ωB97M-V//ωB97X-D3(BJ) run on gas-phase reaction e + InH₂(PH₃) → PH₃⁺ + InH₂ + 2e (remark: not checked against measurements) finished: thermochemical threshold at 0 K = 10.14 eV
DFT (r2SCAN) run on wurtzite Al0.75Sc0.25N with Y on 8.33% of the cation sites, (0001) film at 0% biaxial strain, one quasi-random Al32Sc12Y4N48 cell, uniform polarization reversal through the layered hexagonal structure finished: spontaneous polarisation along c, taken as half the switched charge = 109.3 μC cm⁻²
r2SCAN on HSE06 geometries run on aluminium nitride (AlN), Alᵢ defect, charge +2, spin 1/2, about C3v symmetry, nucleus: N with 5 Al at 1.83 to 2.21 Å, 1.83 Å from the atom with the most spin, mean of 3 alike (remark: this charge is never the stable one) finished: quadrupolar coupling constant CQ for nitrogen-14 = -0.09 MHz, spin density integrated over the atom's Voronoi cell = 0.033 electrons
DFT (r2SCAN) run on amorphous indium-gallium oxide (3:1 In:Ga), O atom (bonded to 3 In and 1 Ga; to 2 In and 1 Ga without the defect; 3.02 Å from the defect) at an O vacancy holding one H (charge -1; as H on metal; the missing O was bonded to 3 In and 1 Ga; nearest metals In at 2.1 Å, Ga at 2.2 Å, In at 2.5 Å, In at 2.7 Å and In at 3.7 Å) (remark: such values missed their lab check; a learned potential made the glass; it may ionize in a larger cell; metals trap two of the electrons, and in HSE06 such forms are almost never as stable as charge +1) finished: ¹⁷O NMR quadrupolar coupling parameter C_Q = -3.98 MHz, EFG asymmetry parameter η = 0.64
DFT (r2SCAN) run on amorphous In-Ga-Zn-O (In:Ga:Zn = 2:1:2), O atom (bonded to 2 Ga and 2 Zn; 2.98 Å from the defect) at an O vacancy holding one H (charge -1; as H on metal; the missing O was bonded to 3 In and 1 Ga; nearest metals Ga at 1.6 Å, In at 2.2 Å, In at 2.4 Å, In at 2.5 Å and Ga at 3.4 Å) (remark: such values missed their lab check; a learned potential made the glass; the structure isn't a minimum in HSE06; it may ionize in a larger cell; metals trap two of the electrons, and in HSE06 such forms are almost never as stable as charge +1) finished: ¹⁷O NMR quadrupolar coupling parameter C_Q = 2.43 MHz, EFG asymmetry parameter η = 0.22
rev-vdW-DF2 run on Al(CH₃CH(CH₂)CH₃)2(Cp)* → Al(CH₃CH(CH₂)CH₃)(Cp)* + CH₃CH(CH₂)CH₃* on the Al/Ni-terminated NiAl(110) surface (remark: the saddle has no imaginary mode on a rigid slab) finished: r(Al···C) of the scissile bond in the transition structure = 2.16 Å, transition-state net Bader charge of the adsorbate = -0.16 e, ZPE correction to the forward barrier = 0.01 eV
HSE06 on r2SCAN geometries run on amorphous In-Ga oxide (In:Ga = 2:1), O atom (bonded to 2 In and 1 Ga at 1.81 to 2.13 Å), defect-free, quenched sample 1 (remark: such values missed their lab check; a learned potential made the glass) finished: ¹⁷O NMR quadrupolar coupling parameter C_Q = 6.23 MHz
HSE06-D3(BJ)//r2SCAN+rVV10 run on amorphous HfO₂ with 6.7 OH/nm², reaction PH3 → PH2* + H* (with the H going to the surface's O), in-plane cell area 1.19 nm² (remark: r2SCAN+rVV10 missed its lab check on barriers; one patch of a glass that a learned potential made; other bonds change too) finished: reaction barrier from the adsorbed state = 0.86 eV, ΔETS (vs. separated reactants) = 0.16 eV
rev-vdW-DF2 run on a 5-layer stack of BN in Ab Ba Cb Bc Cb stacking, sites lettered from the bottom, anions in capitals (remark: not checked against measurements) finished: atom-averaged electrostatic potential of layer 2 minus that of layer 1 (counting from the bottom) = 24.3 mV, atom-averaged electrostatic potential of layer 3 minus that of layer 2 (counting from the bottom) = -134.7 mV, atom-averaged electrostatic potential of layer 4 minus that of layer 3 (counting from the bottom) = -3.5 mV, atom-averaged electrostatic potential of layer 5 minus that of layer 4 (counting from the bottom) = -28.6 mV
DFT (r2SCAN) run on indium gallium zinc oxide (InGaZnO₄) (P2/m, no. 10), Hᵢ defect, Ga and Zn ordered in rows, charge +1, C1 but nearly Cs symmetry, atom: the defect's H, with 1 O as neighbours finished: H···O distance to the nearest acceptor that the O–H bond points toward = 2.1 Å, O···O distance to the nearest acceptor that the O–H bond points toward = 2.78 Å, θ(O-H...O) to the closest acceptor in front of the O-H bond = 126 °
rev-vdW-DF2 run on Zn(iPr-amd) adsorbed on Cu(111), iPr-amd: N,N'-diisopropylacetamidinate finished: net charge of the adsorbed species by Bader analysis = 0.16 e, work function shift on adsorption at 1 adsorbate per 1.41 nm² = -0.85 eV, highest-frequency harmonic mode of the adsorbate = 3054 cm-1
HISS run on V_O + H near the interface of a-SiO₂ on a-InGaZnO₄ (model 2), in the amorphous SiO₂, 0.5 Å away from interface 2 (remark: one site in one model; includes a wider rearrangement of the stack; the passivant doesn't stay bonded at the defect; its depth differs with its charge; not checked against measurements) finished: DFT reaction energy of passivation against H₂ molecules, EF at mid-gap in amorphous InGaZnO₄ (negative values exothermic) = -1.88 eV
ωB97M-V//r2SCAN+rVV10 run on (100) crystal plane of beta-phase ZrF₄, as a surface, ligand transfer F* + SiCl(CH3)3 → Cl* + SiF(CH3)3, which hands Cl to a top Zr atom (originally bonded to 6 F), 1.54 nm² slab cell (remark: r2SCAN+rVV10 missed its lab check on barriers; a lower path may exist) finished: energy barrier from the adsorbed state = 1.02 eV, apparent activation barrier relative to the separated reactants = -0.06 eV, reverse barrier height referenced to the adsorbed products = 0.97 eV, overall barrier height with desorption, max(Ej − Ei) for state j after state i = 1.02 eV
r2SCAN with HSE06 band edges run on ordered Mg₀.₁₂₅Zn₀.₈₇₅Se (F-43m, no. 216), Ti_Mg defect, ordered alloy (remark: less sure for a partly filled d or f shell; the host's gap may be too narrow; this method missed its lab check) finished: ε(+2/+1) − Ev = 0.79 eV, Ec − ε(+2/+1) = 1.70 eV, ε(+1/0) − Ev = 1.64 eV, Ec − ε(+1/0) = 0.86 eV
optB88-vdW//rev-vdW-DF2 run on CH₃F adsorbate on Ru(0001) (remark: the same calculation in rev-vdW-DF2 missed its lab check) finished: adsorption energy (negative values indicate binding) = -0.33 eV, ΔEf (vs. CH₄(g), HF(g), H₂(g)) = 0.74 eV
DFT (r2SCAN) run on the fcc Rh(111) / about 10 Å of melt-quenched Ti3SiN4 / fcc Rh(111) junction, the lowest in energy of 3 small samples, listed from the bottom up, close-packed rows parallel, the two leads aligned (remark: this method missed its lab check; a learned potential made the glass) finished: W_sep (rigid) at the weakest rigid cut = 3.71 J/m², relaxed W_sep, weakest rigid-cut plane = 3.48 J/m², unrelaxed Wad, lower Rh/Ti₃SiN₄ = 4.37 J/m², rigid W_sep between the Ti₃SiN₄ and the upper Rh = 4.96 J/m²
CCSD(T)//PBE0-D3(BJ) run on gas-phase reaction AsI2 → AsI + I finished: bond-breaking enthalpy at 298 K = 185.1 kJ mol⁻¹
r2SCAN ΔSCF run on zinc-blende GaAs (F-43m), interstitial Cu, charge +1, atom: Cu with 4 As at 2.50 to 2.51 Å and 6 Ga at 2.87 to 2.89 Å, part of the defect (remark: such values missed their lab check, which had only other elements; one k-point can split like atoms by about 0.3 eV) finished: Cu 2p core-level shift with respect to Cu_Ga in the -2 charge state = 1.71 eV, initial-state term of ΔEB(Cu 2p) (reference: Cu on the Ga site, defect charge -2) = 1.17 eV, core-hole screening contribution to the Cu 2p binding-energy shift with respect to substitutional Cu_Ga with charge -2 = 0.54 eV
PBE0-D3(BJ) run on gas-phase reaction YCp3(NH3) → YCp3 + NH3 finished: initial-state Y-N bond length for the ligand that is lost = 2.497 Å, sum of Wiberg-Mayer bond orders to the leaving ligand = 0.37, relaxed stretching force constant of the bond being broken = 70 N/m, Bader charge of the leaving ligand in the reactant = 0.05 e, De (frozen fragment geometries) = 95 kJ mol⁻¹
PBEsol on HSE06 geometries run on bixbyite In2O3 (Ia-3), N on O's site, charge +3, spin 1, about C1 symmetry, nucleus: In with 5 O at 2.09 to 2.19 Å, 3.43 Å from the atom with the most spin finished: quadrupolar coupling constant CQ of ¹¹⁵In = 293 MHz, spin density integrated over the atom's Voronoi cell = 0.008 electrons
DFT (r2SCAN) run on beta-trisilicon tetranitride, As_Si defect, overall spin moment 1 μB when the defect charge is 0, 0 μB when it is -1, metastable arrangement when it is 0 (remark: it has rearranged away from the named sites; one charge is never the lowest (negative U); from an extrapolated curve; such barriers missed their lab check, and real ones can be far lower) finished: classical hole capture barrier at charge -1 from the configuration coordinate diagram = 0.07 eV
DFT (r2SCAN) run on amorphous In-Ga-Zn-O (In:Ga:Zn = 1:1:4), In atom (bonded to 5 O; 2.00 Å from the defect) at an O vacancy (charge +2; the missing O was bonded to 1 In and 3 Zn; nearest metals In at 2.0 Å, Zn at 2.4 Å, Zn at 2.4 Å, Zn at 2.5 Å and Zn at 3.1 Å) (remark: such values missed their lab check, which had only other elements; a learned potential made the glass) finished: ¹¹⁵In quadrupolar coupling constant C_Q = 105 MHz, EFG asymmetry parameter η = 0.53
r2SCAN+rVV10 run on layered hexagonal phase of Al₀.₇₅Sc₀.₂₅N with a boron cation fraction of 8.33%, constrained to stay flat, epitaxial constraint: wurtzite-phase (0001), biaxial strain +1%, single quasirandom configuration, Al₃₂Sc₁₂B₄N₄₈ finished: effective coordination of Al atoms = 3.7, average bond length of Al = 1.889 Å, effective coordination of B atoms = 2.9, average bond length of B = 1.523 Å, effective coordination of Sc atoms = 4.4, average bond length of Sc = 2.077 Å
r2SCAN+rVV10 run on one Co atom on free-standing monolayer h-BN with a single B vacancy, where it lands, in a periodic sheet of 71 atoms finished: HOMO energy relative to the vacuum level on the atom's side = -5.40 eV, ε_LUMO relative to E_vac on the atom's side = -3.31 eV
DFT (LDA) run on polar orthorhombic (Pca2_1) Hf₀.₅Zr₀.₅O₂, Y on 6.25% of cation sites, Ce on 3.12% of cation sites, compensating O vacancies on 1.56% of O sites, no applied stress, random alloy modelled by one Zr₁₅Hf₁₄Y₂CeO₆₃ SQS, single-domain, axis convention: 1 the longest axis, 3 parallel to P on the fluorite-referenced branch (remark: not checked against measurements) finished: d33 = -3.0 pm/V, d31 = 0.5 pm/V, d32 = -3.0 pm/V, d15 = -0.4 pm/V, d24 = 9.1 pm/V, thin-film piezoelectric coefficient d33,f along c, substrate-clamped = -3.93 pm/V
rev-vdW-DF2 run on Ru substituting for one Si atom at a depth of 0.5 Å in Si-terminated tetragonal MoSi₂(112) (remark: metastable, as a structure with a displaced host atom lies lower) finished: vertical offset of Ru above the highest atoms of the clean substrate = -0.13 Å, distance of Ru from the ideal lattice position = 0.36 Å, nearest Ru–Si separation = 2.35 Å, nearest Ru–Mo separation = 2.71 Å, Ru Bader charge = -0.68 e, largest host-lattice atomic displacement u_max = 0.57 Å
rev-vdW-DF2 run on a 5-atom Cu cluster on bare MgO(100), unreacted with the surface (remark: the same calculation in r2SCAN+rVV10 missed its lab check; the flat form isn't level) finished: energy of the heaped or upright form less the flat-lying form = -0.44 eV
hybrid DFT (HSE06) run on near-interfacial H_i defect in an a-ZrO₂/a-SiO₂ stack, 1.3 Å deep in the amorphous SiO₂ measured from interface #1, number of bonds: 1 to O for charge +1 e, 1 to Si for charge -1 e (remark: one site in one model; one charge is only metastable; the H stays a proton, with its electrons on the stack's own atoms; this method missed its lab check; includes rebonding) finished: vertical trap level ET − EV(a-ZrO₂) for charge 0 → +1 = 1.32 eV, structural relaxation energy after vertical charging, q = 0 to q = +1 = 3.90 eV, total mass-weighted displacement, +1/0 = 11.3 amu^½ Å
DFT (LDA) run on (Al, Ta) co-doped monoclinic HfO₂ (P21/c) with 6.25% Al and 6.25% Ta on the cation sites, film constrained in plane to the (001) net of the polar phase, biaxially strained by -2%, own lowest-energy orientation, alloy modeled by one Hf₂₈Al₂Ta₂O₆₄ SQS (remark: not checked against measurements) finished: computed bandgap (counting any defect levels) = 3.6 eV
RPBE on r2SCAN+rVV10 geometries run on Cs/1H-WSe₂ free-standing monolayer with one Se2 double vacancy, both Se atoms of a column removed (one Cs atom) (remark: the same calculation in r2SCAN+rVV10 missed its lab check) finished: binding energy at the most stable site, relative to the free atom (positive = bound) = 1.76 eV, energy of the transition state for crossing the sheet, with the free atom as zero = 5.67 eV, energy relative to an adatom on the pristine sheet at its deepest site = -1.13 eV, energy relative to an adatom on the pristine sheet at the transition state for passing through = 6.30 eV
TASK on r2SCAN geometries run on 4H-SiC (P63mc) with As on 2.08% of the C sites (1.0×10²¹ cm⁻³), periodic array of neutral dopants, site beside 4 Si (hexagonal), at the undoped r2SCAN lattice, site symmetry 3m, no spin-orbit coupling (remark: not checked against measurements; another form is close in energy, and other methods may prefer it) finished: number of conduction-band electrons per donor = 1
PBE0-D3(BJ) run on gaseous Sb(OH)2 finished: d(Sb-O), centre to ligand = 1.963 Å, intrinsic atomic orbital (IAO) charge of the central Sb atom = 0.96 e, Bader charge of the central Sb atom = 1.26 e